Ti₃Sn [No. 221], zinc replacing tin, Zn doping level: 25%; HSE06; density of states N(E) averaged over approximately E_F ± 0.4 eV: 0.884 states/eV per atom
CoNi5Al9 [R3]; optB88-vdW; density of states N(E) averaged over approximately E_F ± 0.4 eV: 0.338 states/eV per atom
Heusler MgNi₂In, lead replacing magnesium, 1 out of 8; LDA; density of states N(E) averaged over approximately E_F ± 0.4 eV: 0.593 states/eV per atom
Pd₆Sn₂P [No. 157], neutral carbon interstitial defect, 27 atoms per supercell; rev-vdW-DF2; density of states N(E) averaged over approximately E_F ± 0.4 eV: 0.351 states/eV per atom
Zr₅Ru₆Al [No. 12], tantalum replacing zirconium (site 3 of 3), 1 out of 10; HSE06; density of states N(E) averaged over approximately E_F ± 0.4 eV: 0.153 states/eV per atom
PtCoO₂ delafossite, antimony replacing cobalt, 1 out of 7; PBEsol; density of states N(E) averaged over approximately E_F ± 0.4 eV: 0.451 states/eV per atom
MoPt₆Ni₅ [No. 65], neutral missing platinum atom (next to 2 Mo, 6 Ni and 4 Pt), 36 atoms per supercell; PBEsol; density of states N(E) averaged over approximately E_F ± 0.4 eV: 1.208 states/eV per atom; spin polarisation in the vicinity of the Fermi level: -20.85 %; net spin magnetic moment per cell: 6.431 μB; largest local spin magnetic moment μ_spin: 0.545 μB
Ti₄TaC₄ [No. 87], neutral missing tantalum atom, 36 atoms per supercell; r2SCAN; density of states N(E) averaged over approximately E_F ± 0.4 eV: 0.350 states/eV per atom
Mg₃ZrPt₂ [No. 26], neutral missing magnesium atom (next to 6 Mg, 4 Pt and 2 Zr), 24 atoms per supercell; r2SCAN-L; density of states N(E) averaged over approximately E_F ± 0.4 eV: 0.543 states/eV per atom
Ti₅TaC₅ [No. 2]; LDA; density of states N(E) averaged over approximately E_F ± 0.4 eV: 0.367 states/eV per atom
MnP-type platinum silicide, copper replacing platinum, 1 out of 16; PBEsol; density of states N(E) averaged over approximately E_F ± 0.4 eV: 0.256 states/eV per atom
MgLa2Zn3 [P4/mmm]; LDA; density of states N(E) averaged over approximately E_F ± 0.4 eV: 0.747 states/eV per atom